Crystal  Case  Functional  Remark  Result
Hf$_{0.5}$Zr$_{0.5}$O$_2$:Gd (6.25 cat%) in the monoclinic P21/c phase with compensating V_O on 1.56% of sites  +2% biaxial strain relative to the polar phase's (111) plane, lowest-energy orientation for this phase, one Hf$_{15}$Zr$_{15}$Gd$_2$O$_{63}$ SQS cell  r²SCAN  not checked against measurements  energy relative to the polar orthorhombic Pca2_1 film -1.9 meV per formula unit
Cl substituting for Ni at the metastable form of the coincidence interface of NiAl(110) with N-terminated wurtzite AlN(000-1)  one impurity atom per 0.93 nm², near-coincidence match of 8:11 surface cells, in-plane rotation 12.4°, misfit accommodated by straining AlN 3.7% and -2.7%  RPBE  not checked against measurements; an idealized interface, with no sites tried inside the AlN; the clean interface may be only metastable; the solute relaxes over 1 Å off that site  lowest segregation energy, referenced to a substitutional site in bulk NiAl (negative values favour segregation) -2.97 eV
a-InGaZnO$_4$ (cooling rate 3 K/ps)  O atom (bonded to 1 Ga and 3 Zn; 3.70 Å from the defect) at an O vacancy (charge 0; the missing O was bonded to 1 Ga and 2 Zn; nearest metals Zn at 1.5 Å, Ga at 1.7 Å, Zn at 1.9 Å, Zn at 3.2 Å and Zn at 3.5 Å)  r²SCAN  such values missed their lab check; a learned potential made the glass  NQCC C_Q for ¹⁷O 2.21 MHz; asymmetry η$_Q$ of the quadrupole coupling tensor 0.77
gaseous GeEtCl2  name: dichloro(ethyl)germanium  ωB97X-D3(BJ)  -  germanium–carbon distance (centre to ligand) 1.970 Å; germanium–chlorine distance (centre to ligand) 2.161 Å; angle C-Ge-Cl 108 degrees; angle subtended at Ge by two Cl atoms 106 degrees
K_i in amorphous SrTiO$_3$  charge state +1, E$_F$ at midgap, averaged over the lowest-energy site of each cell  HSE06 on r²SCAN geometries  not checked against measurements; a learned potential made the glass  insertion energy relative to an isolated K atom -2.40 eV
bond cleavage in gaseous CrO$_2$Cl⁻ yielding CrOCl⁻ and a neutral O atom  -  ωB97M-V//ωB97X-D3(BJ)  not checked against measurements; unsure, as CCSD(T) disagrees; the double hybrid and the other functionals disagree  0 K dissociation energy 5.85 eV
bare monoclinic HfO2(-111)  N atom (bonded to 2 H and N, and to Hf of the surface) of intact adsorbed N2H4, coverage 0.76 per nm²  r²SCAN ΔSCF on r²SCAN+rVV10 geometries  its lab check passed, but had no case like this  binding energy E$_b$ of the nitrogen 1s level with respect to the vacuum level of the surface without adsorbates (calibrated to one measured line) 407.08 eV
free pair of neutral vanadium and osmium atoms  lowest-lying electronic state obtained  scalar-relativistic r²SCAN  -  splitting between the two lowest-energy electron configurations found (R = 1.3 Å) 0.21 eV; splitting between the two lowest-energy electron configurations found (R = 1.4 Å) 0.50 eV; splitting between the two lowest-energy electron configurations found (R = 1.5 Å) 0.30 eV; splitting between the two lowest-energy electron configurations found (R = 1.6 Å) 0.17 eV; splitting between the two lowest-energy electron configurations found (R = 1.8 Å) 0.06 eV
gas-phase dissociative ionization e⁻ + HfI(NMe2) → Hf(NMe2)⁺ + I + 2 e⁻  -  CCSD(T)//ωB97X-D3(BJ)  not checked against measurements; spin-contaminated  0 K thermochemical limit for the reaction 9.61 eV
bare Ru(0001)  full inhibitor layer of butanal (bound by butanal → C4H7O* + ½ H2), 1.57 nm² cell, 3.8 molecules per nm²  r²SCAN+rVV10  -  mean interatomic distance of the C-Ru bonds to the surface 2.32 Å; mean interatomic distance of the O-Ru bonds to the surface 2.18 Å; Bader charge of the largest adsorbed moiety of a molecule, averaged over the molecules -0.63 e; difference in cell dipole moment, inhibited minus uninhibited surface (positive if its positive end points outward) 1.15 e Å
rutile (titanium dioxide)  carbon dopant on a titanium site (C$_{Ti}$)  DD-RSH-CAM  -  (4+/0) level relative to the valence band maximum 1.25 eV; (4+/0) level's depth below the conduction band minimum 2.82 eV
WF$_6$ on Si$_{0.5}$Ge$_{0.5}$(100) with Si–OH and Ge–H on every dimer, arranged on alternate sides of the row  0.82 intact molecules per nm²  RPBE-D3//r²SCAN+rVV10  not checked against measurements; one random arrangement of the alloy  adsorption energy, negative when adsorption is favourable -0.20 eV
the aqueous cleavage of the Si-O bond of Si(C3H7)(OH)2-OSiH3 (a cluster model of a low-k film or a silane's monolayer) by HF2⁻  3 further explicit waters, etchant at 1 mol/L, associative path  ωB97M-V/C-PCM//B3LYP-D4  this method missed its lab check; the change with temperature is unreliable; a lower path may exist  log10 of the Eyring rate constant per bond (s⁻¹) at 80 °C and 1 M etchant 1.7
gas-phase dissociative ionization e⁻ + MgMe2 → MgMe + CH3⁺ + 2 e⁻  -  r²SCAN-D4//ωB97X-D3(BJ)  not checked against measurements  0 K thermochemical limit for the reaction 12.60 eV
gaseous SiF3(NHMe)⁺  doublet, cation of: trifluoro(methylamino)silane  ωB97X-D3(BJ)  -  Si Hirshfeld charge 0.77 e; Hirshfeld charge on each F atom -0.12 e; Hirshfeld charge on the methylamido ligand 0.61 e; spin population (Hirshfeld) of the silicon atom 0.04; Hirshfeld spin density on each fluorine atom 0.00; Hirshfeld spin population on the methylamido ligand 0.93
antipolar o-ZrO$_2$ (Pbca) doped with 3.12 cat.% Al and with F on 1.56% of the anion sites  stress-free, Zr$_{31}$AlO$_{63}$F SQS supercell, one configuration  r²SCAN+rVV10  not checked against measurements  shortest pseudocubic lattice parameter 5.025 Å; intermediate-length cell edge in the pseudocubic setting 5.078 Å; long-axis lattice parameter of the pseudocubic cell 5.251 Å